{"formula": "MoCl₅ adsorbed on dehydrated a-SiO₂ with strained, exposed Si sites and a free OH density of 1.4 nm⁻²", "case": "coverage 0.69 per nm², intact", "xc": "r2SCAN+rVV10", "remark": "one small patch, and a learned potential made the glass; the surface is metastable, as it has a lower form; at best metastable, as a reacted form is lower in r2SCAN+rVV10", "total Bader charge summed over the adsorbate atoms, net of nuclear charge [e]": -0.01, "shift in the local vacuum level above the surface upon adsorption [eV]": -0.20, "absolute value of the Hirshfeld magnetic moment on the adsorbate [μB]": 0.98}
{"formula": "C(CH₂CH₃)CH₂CH₂CHCH ring adsorbed on Mo(110)", "xc": "rev-vdW-DF2", "q_Bader(ads) [e]": -0.93, "ΔΦ_ads at an area of 1.12 nm² per adsorbate [eV]": -0.93, "ω_max of the adsorbate (harmonic) [cm^-1]": 3019}
{"formula": "C2H4 adsorbed on amorphous Al2O3 with 7.2 F per nm²", "case": "coverage 0.90 per nm², intact", "xc": "r2SCAN+rVV10", "remark": "one small patch, and a learned potential made the glass; the surface is metastable, as it has a lower form", "total Bader charge summed over the adsorbate atoms, net of nuclear charge [e]": 0.05, "shift in the local vacuum level above the surface upon adsorption [eV]": -0.55}
{"formula": "Ru(CH3C(CH)CHC(CH2)CH3)(EtCp) adsorbed on Ru(0001)", "xc": "rev-vdW-DF2", "remark": "some starts fell apart, so it may be short-lived", "q_Bader(ads) [e]": -0.46, "ΔΦ_ads at an area of 1.59 nm² per adsorbate [eV]": -1.26, "ω_max of the adsorbate (harmonic) [cm^-1]": 3150}
{"formula": "CCHCHC adsorbed on N/Ti-terminated TiN(100)", "xc": "rev-vdW-DF2", "q_Bader(ads) [e]": -0.39, "ΔΦ_ads at an area of 1.07 nm² per adsorbate [eV]": 0.30, "ω_max of the adsorbate (harmonic) [cm^-1]": 3029}
{"formula": "XeF₂ adsorbed on hydroxylated m-HfO₂(1̄11), 2.3 terminal + 2.3 bridging OH nm⁻²", "case": "coverage 0.76 per nm², intact", "xc": "r2SCAN+rVV10", "remark": "at best metastable, as a reacted form is lower in r2SCAN+rVV10", "total Bader charge summed over the adsorbate atoms, net of nuclear charge [e]": 0.00, "shift in the local vacuum level above the surface upon adsorption [eV]": -0.19}
{"formula": "CO₂ adsorbed on Cl-terminated Ge(100)-(2×1) with one Cl per dimer atom", "case": "coverage 0.78 per nm², intact", "xc": "r2SCAN+rVV10", "total Bader charge summed over the adsorbate atoms, net of nuclear charge [e]": -0.05, "shift in the local vacuum level above the surface upon adsorption [eV]": 0.05}
{"formula": "Ti(N(CH3)2)2Cl2 adsorbed on Si-terminated C54-TiSi2(111) precovered with 17.6 Si per nm²", "case": "1.36 nm² cell", "xc": "rev-vdW-DF2", "remark": "the surface itself rearranges; the layer rearranges into a lower form than its reference; the layer has a lower arrangement that the search missed; the search may have missed a lower arrangement of the layer", "q_Bader(ads) [e]": -0.07, "change in work function due to adsorption [eV]": 0.07, "ω_max of the adsorbate (harmonic) [cm^-1]": 3016}
{"formula": "pyrrole adsorbed on amorphous Si2N2O with 1.7 NH2, 3.4 OH and 3.4 NH per nm²", "case": "coverage 0.85 per nm², intact", "xc": "r2SCAN+rVV10", "remark": "one small patch, and a learned potential made the glass; the surface is metastable, as it has a lower form", "total Bader charge summed over the adsorbate atoms, net of nuclear charge [e]": 0.00, "shift in the local vacuum level above the surface upon adsorption [eV]": 0.37}
{"formula": "CH₃C(CH₃)CH₃ on Al-terminated RuAl(100)", "xc": "rev-vdW-DF2", "q_Bader(ads) [e]": -0.83, "ΔΦ_ads at an area of 1.07 nm² per adsorbate [eV]": 0.27, "ω_max of the adsorbate (harmonic) [cm^-1]": 2952}
{"formula": "atomic S adsorbed on bare NiSi(010), in the setting Pnma, whose b is the shortest axis", "case": "coverage 0.89 per nm²", "xc": "r2SCAN+rVV10", "remark": "the thin slab distorts; the surface is metastable, as it has a lower form; a bond of the surface opens", "total Bader charge summed over the adsorbate atoms, net of nuclear charge [e]": -1.16, "adsorbate-induced work function change [eV]": 0.15, "absolute value of the Hirshfeld magnetic moment on the adsorbate [μB]": 0.00}
{"formula": "Zn(C₂H₅)₂ adsorbed on Rh(111) with an Cl precoverage of 6.0 nm⁻²", "case": "1.01 nm² cell", "xc": "rev-vdW-DF2", "q_Bader(ads) [e]": 0.19, "change in work function due to adsorption [eV]": -0.39, "ω_max of the adsorbate (harmonic) [cm^-1]": 2998}